First-principles data

- bare (0001)-oriented ruthenium surface, N atom (bonded to 2 C and Ta; one of 2 alike) of intact adsorbed Ta(NMe2)5, surface coverage 0.99 nm⁻²: RPBE ΔSCF on r²SCAN+rVV10 geometries (remark: not checked against measurements; at best metastable, as a reacted form is lower; the hole is probably overscreened in this small cell; a charge-transfer final state, so the main line may lie higher) core-level N 1s binding-energy shift (relative to N bonded to 2 C and Ta in gaseous Ta(NMe2)5, a mean over 5 such atoms, after adding the adsorbate-free surface's work function) -0.15 eV
- bare Au(111), ordered monolayer of the phosphonic acid C2H7O3P (R-PO(OH)2 → RPO3H* + ½ H2, R = ethyl): BEEF-vdW on rev-vdW-DF2 geometries (remark: this kind of calculation missed its lab check; without the herringbone reconstruction) surface coverage that minimizes the energy per molecule (out of 3.43, 3.92 and 4.58) 3.43 molecules/nm²
- ZrSi2 (space group Cmcm), interstitial B, most stable site, B takes a site of Si and pushes that atom out, B next to 3 Si, host Si displaced off the lattice sites, B taken from B2H6 with release of H2: PBEsol on rescaled r²SCAN geometries (remark: not checked against measurements) solution energy E_sol excluding zero-point energy 2.42 eV, ZPE-corrected solution energy (ZPE from r2SCAN) 2.08 eV
- monoclinic Ga2O3, complex of Li at the Ga position and N at the O position, charge +2, spin 1/2, on the Ga site with 4 O at a mean 1.84 Å and the O site with 3 Ga at a mean 1.87 Å, about C1 symmetry, nucleus: Ga with 4 O at 1.83 to 1.88 Å, 5.49 Å from the atom with the most spin: PBEsol on HSE06 geometries ⁶⁹Ga quadrupolar coupling constant CQ 14.4 MHz, N↑ − N↓ in the atom's Voronoi cell 0.002 electrons